Within DFT (r2SCAN), monoclinic SrCaPd4Al2 in P2_1/m, monoclinic (2 + 2 superlattice) is found to have a density of 5.975 g/cm³, a mean distance to the nearest neighbour of 2.690 Å, a lattice constant a of 5.850 Å, a lattice constant b of 4.304 Å, a lattice constant c of 13.41 Å and a β of the conventional cell of 90.00 °.
AuCd-type NbPt was studied in TM, where its formation energy equals -0.64 eV per atom.